{"formula": "gas-phase reaction SiCl3(hfac) → SiCl3 + hfac", "case": "hfac: hexafluoroacetylacetonato", "xc": "PBE0-D3(BJ)", "minimum Si-O distance to the leaving ligand in the reactant [Å]": 1.643, "upper end of the range of Si–O distances to the leaving ligand in the optimized reactant structure [Å]": 3.121, "overall Wiberg-Mayer bond order between the leaving ligand and the rest of the complex": 0.68, "compliance-based force constant of the bond that breaks [N/m]": 412, "sum of Bader atomic charges over the leaving ligand in the reactant [e]": -0.84, "electronic dissociation energy to frozen fragments [kJ/mol]": 446}
{"formula": "gas-phase reaction SiF3(acac) → SiF3 + acac", "case": "acac: acetylacetonato", "xc": "PBE0-D3(BJ)", "minimum Si-O distance to the leaving ligand in the reactant [Å]": 1.711, "upper end of the range of Si–O distances to the leaving ligand in the optimized reactant structure [Å]": 1.876, "overall Wiberg-Mayer bond order between the leaving ligand and the rest of the complex": 1.04, "sum of Bader atomic charges over the leaving ligand in the reactant [e]": -0.79, "electronic dissociation energy to frozen fragments [kJ/mol]": 553}
{"formula": "gas-phase reaction Si(NMe2)3(O2CH) → Si(NMe2)3 + O2CH", "xc": "PBE0-D3(BJ)", "minimum Si-O distance to the leaving ligand in the reactant [Å]": 1.712, "upper end of the range of Si–O distances to the leaving ligand in the optimized reactant structure [Å]": 3.089, "overall Wiberg-Mayer bond order between the leaving ligand and the rest of the complex": 0.61, "compliance-based force constant of the bond that breaks [N/m]": 295, "sum of Bader atomic charges over the leaving ligand in the reactant [e]": -0.86, "electronic dissociation energy to frozen fragments [kJ/mol]": 538}